formula & system & theory & remark & result \\
\hline
CH3CH2I* dissociation to CH2CH2I* and H* on the PhEt-covered Mo(110) surface (1.7 PhEt/nm²) & 1.75 nm² cell, PhEt: ethylbenzene & optB88-vdW//rev-vdW-DF2 & the same calculation in rev-vdW-DF2 missed its lab check on clean surfaces' barriers; the layer rearranges into a higher form than its reference, and a lower one may exist; the search may have missed a lower arrangement of the layer; the saddle is mainly another motion than the bond's breaking; a reactant or product has no intact minimum; further bonds break past the saddle & activation barrier relative to the adsorbed reactant 0.28 eV \\
HCHO* → HCO* + H* on EtCp-precovered Ir(111) (1.9 EtCp/nm²) & lateral cell area: 1.61 nm² & r2SCAN+rVV10//rev-vdW-DF2 & the same calculation in rev-vdW-DF2 missed its lab check on clean surfaces' barriers; the saddle is mainly another motion than the bond's breaking & activation barrier relative to the adsorbed reactant 0.13 eV; activation barrier for the back reaction starting from separately adsorbed products 0.59 eV \\
loss of one H atom from adsorbed CH2CCH(CH2)O to the Rh(100) surface, leaving CH2CH(O)CCH* and H* & - & RPBE//rev-vdW-DF2 & - & activation barrier relative to the adsorbed reactant 0.34 eV \\
the reaction Ru(dmbd)(CO)3* → Ru(CH3C(CH)C(CH2)CH3)(CO)3* + H* on Ru(0001) precovered with 10.1 H per nm² & 1.59 nm² cell, dmbd: 2,3-dimethylbutadiene & RPBE//rev-vdW-DF2 & a ligand is bound by another atom than usual; the search may have missed a lower arrangement of the layer & activation barrier relative to the adsorbed reactant 0.66 eV \\